DFT results

Crystal & Case & Method & Remark & Result \\
\hline
Ge(110), with one H on each top Ge atom, after replacing 0.7 H per nm² by Br & reaction H(surface) + HBr(g) → Br(surface) + H2(g), 1.36 nm² cell & r2SCAN+rVV10 & this method missed its lab check on metals & average reaction energy from zero to this coverage -0.91 eV \\
initially bare GaN(10-10), after adsorbing 1.0 HBr per nm² & reaction HBr(g) → HBr(surface, split or whole), 0.99 nm² cell & r2SCAN+rVV10 & not checked against measurements & average reaction energy from zero to this coverage -3.29 eV \\
initially bare Si(111), with adatoms and rest atoms (2×2), after adsorbing 11.7 I per nm² & reaction 1/2 I2(g) → I(surface), 1.53 nm² cell & RPBE//r2SCAN+rVV10 & r2SCAN+rVV10 missed its lab check on metals; a rebuilt layer, which a real surface needn't reach & average reaction energy from zero to this coverage -0.70 eV; average ΔE of reaction over the coverage range from 10.4 per nm² to the present coverage -0.04 eV \\
H adsorbed on clean ZrN(100), coverage 1.2 nm⁻² & reaction 1/2 H2(g) → H(surface), 0.84 nm² cell & RPBE//r2SCAN+rVV10 & not checked against measurements & average reaction energy from zero to this coverage -0.03 eV \\